First-principles data

SiC₃ (P4̄m2, tetragonal), (001) in-plane biaxial strain of +4.5% by GW (G0W0@PBE) → calculated band-gap energy 2.5 eV
Fe3Co2Mn (P-3m1) by WC → calculated band-gap energy 0.0 eV
Ge2Si (I4/mmm) by r2SCAN+rVV10 → calculated band-gap energy 0.0 eV
MoSe₂, freestanding sheet by DFT (r2SCAN) → calculated band-gap energy 1.5 eV